According to GGA-PBEsol, B at the Σ11 (113)[1-10] symmetric tilt grain boundary in fcc Cu (one solute atom per 0.85 nm²) (remark: only its sign in r2SCAN was checked against measurements) has a Rice-Wang strengthening energy per solute atom (positive = strengthening, negative = embrittling), solute in its most stable site on either fracture surface of 0.36 eV.
According to RPBE, O at the Mo/β-Si3N4 coincidence phase boundary, (110) plane of Mo against (0001) plane of β-Si3N4 (areal solute density 1/1.05 nm⁻², commensurate 15:2 surface cells, θ = 19.5°, ε(Si3N4) = 3.6%, 1.5%) (remark: the same calculation in r2SCAN missed its lab check; an idealized interface, with no sites tried inside the Si3N4; the fracture surfaces are metastable; includes a transfer of charge that parted faces wouldn't have) has a Rice-Wang strengthening energy per solute atom (positive = strengthening, negative = embrittling), solute remaining on the Si3N4 surface of 1.63 eV.
According to r2SCAN meta-GGA, Y substituting for Al at the (10-14) twin boundary in corundum Al2O3 (charge 0e, solute coverage 1/0.67 nm⁻²) (remark: not checked against measurements; the fracture surfaces are metastable) has a Rice-Wang strengthening energy per solute atom (positive = strengthening, negative = embrittling), solute in its most stable site on either fracture surface of -1.08 eV, a work of separation with solute minus that without, per area (solute at the most stable site of either fracture surface) of -0.26 J/m² and an E_seg^FS (substitutional in bulk Al2O3 → lowest-energy site on either fracture surface, negative = bound) of -3.23 eV.
According to r2SCAN meta-GGA, S substituting for Si at the coincidence interface of tetragonal WSi2(110) with Ti-terminated TiN(111) (one solute atom per 0.71 nm², matched at 4:9 surface cells, rotated by 0.2°, TiN strained by 1.2% and 0.4%) (remark: this method missed its lab check; an idealized interface, with no sites tried inside the TiN; the conductor would break within itself first) has a Rice-Wang strengthening energy per solute atom (positive = strengthening, negative = embrittling), solute remaining on the WSi2 surface of -1.50 eV and a shift in the work of separation per unit interface area due to segregation, for cleavage leaving the solute on WSi2 of -0.34 J/m².
At the RPBE level, O at a Σ = 11 (332)[1-10] symmetric tilt GB in body-centred cubic Mo (1 solute atom per 0.93 nm²) (remark: only its sign in r2SCAN was checked against measurements) shows an effect of solute on work of separation, per solute atom, Rice-Wang (positive = cohesion-enhancing, negative = embrittling), without solute rearrangement to other surface sites of -1.26 eV.
According to GGA-PBEsol, S solute at the Σ5(210)[001] STGB in fcc Ir (1 solute atom per 0.83 nm²) (remark: only its sign in r2SCAN was checked against measurements; the fracture surfaces are metastable) has a Rice-Wang strengthening energy per solute atom (positive = strengthening, negative = embrittling), solute in its most stable site on either fracture surface of -3.46 eV.
At the RPBE level, W at the coincidence interface of Ru(0001) with Ta-terminated WC-type TaN(0001) (one solute atom per 1.01 nm², matched at 16:13 surface cells, rotated by 13.9°, TaN strained by 2.2% and 2.2%) (remark: the same calculation in r2SCAN missed its lab check; an idealized interface, with no sites tried inside the TaN; the conductor would break within itself first) shows a change in ideal work of separation per segregant atom, Rice-Wang thermodynamic model, segregant on the Ru fracture surface (negative if embrittling) of -0.30 eV.
At the GGA-PBEsol level, Cl replacing Ni at the Σ3 (111)[1-10] symmetrical tilt grain boundary in C1 NiSi2 (1 solute atom per 0.88 nm²) (remark: not checked against measurements) shows a Rice-Wang strengthening energy per solute atom (positive = strengthening, negative = embrittling), solute in its most stable site on either fracture surface of -2.06 eV.
According to GGA-PBEsol, Zn at the (11-24)[1-100] symmetric tilt grain boundary in hcp Ru (one solute atom per 0.65 nm²) (remark: only its sign in r2SCAN was checked against measurements) has a Rice-Wang strengthening energy per solute atom (positive = strengthening, negative = embrittling), solute in its most stable site on either fracture surface of -1.34 eV.
At the r2SCAN meta-GGA level, B interstitial at the (101) twin boundary in MnP-type NiSi (1 solute atom per 1.01 nm²) (remark: not checked against measurements; the fracture surfaces are metastable) shows a Rice-Wang strengthening energy per solute atom (positive = strengthening, negative = embrittling), solute in its most stable site on either fracture surface of -0.18 eV, a work of separation with solute minus that without, per area (solute at the most stable site of either fracture surface) of -0.03 J/m² and a segregation energy at the free surface for the solute in its preferred site on either fracture surface, zero at an interstitial site in bulk NiSi (negative = segregates) of -2.33 eV.
At the RPBE level, P substituting for Al at the metastable form of the coincidence interface of RuAl(110) with O-terminated α-quartz SiO2(0001) (one solute atom per 1.26 nm², matched at 10:6 surface cells, rotated by 0°, SiO2 strained by 1.1% and -1%) (remark: the same calculation in r2SCAN missed its lab check; an idealized interface, with no sites tried inside the SiO2; the partner has distorted; the clean interface may be only metastable; the host has moments that may be an artifact; the interface was relaxed in a higher electronic state; the conductor would break within itself first; the fracture surfaces are metastable; the bare oxygen-rich face may have a lower form) shows a Rice-Wang strengthening energy per solute atom (positive = strengthening, negative = embrittling), solute remaining on the RuAl surface of -0.33 eV.
According to GGA-PBEsol, Mn substituting for Al at the Σ3 (112)[1-10] symmetric tilt grain boundary in RhAl with the CsCl structure (1 solute atom per 0.87 nm²) (remark: not checked against measurements) has a Rice-Wang strengthening energy per solute atom (positive = strengthening, negative = embrittling), solute in its most stable site on either fracture surface of 0.34 eV.
According to GGA-PBEsol, P substituted for Si at the (211) twin boundary of C11b-type MoSi2 (1 solute atom per 0.85 nm²) (remark: not checked against measurements) has a Rice-Wang strengthening energy per solute atom (positive = strengthening, negative = embrittling), solute in its most stable site on either fracture surface of -0.70 eV.
At the r2SCAN meta-GGA level, Si at the coincidence interface of Rh(111) with Si-terminated 3C-SiC(111) (areal solute density 1/0.75 nm⁻², commensurate 4:3 surface cells, θ = 30°, ε(SiC) = 0.7%, 0.7%) (remark: this method missed its lab check; an idealized interface, with no sites tried inside the SiC; the conductor would break within itself first) shows a change in ideal work of separation per segregant atom, Rice-Wang thermodynamic model, segregant on the Rh fracture surface (negative if embrittling) of -0.49 eV and an areal change in interface separation energy caused by the solute, solute left on the Rh surface of -0.10 J/m².
At the r2SCAN meta-GGA level, C segregant at the N-terminated Mo(110)/TiN(111) coincidence interface (areal solute density 1/0.98 nm⁻², commensurate 14:13 surface cells, θ = 0.8°, ε(TiN) = 0.2%, -2.7%) (remark: this method missed its lab check; an idealized interface, with no sites tried inside the TiN; the fracture surfaces are metastable) shows a change in ideal work of separation per segregant atom, Rice-Wang thermodynamic model, segregant on the Mo fracture surface (negative if embrittling) of -0.69 eV and an areal change in interface separation energy caused by the solute, solute left on the Mo surface of -0.11 J/m².
At the RPBE level, interstitial H at the Σ5 (310)[001] symmetric tilt grain boundary in fluorite CoSi2 (one solute atom per 0.89 nm²) (remark: not checked against measurements; the host has moments that may be an artifact; the fracture surfaces are metastable) shows a Rice-Wang strengthening energy per solute atom (positive = strengthening, negative = embrittling), solute in its most stable site on either fracture surface of -0.57 eV.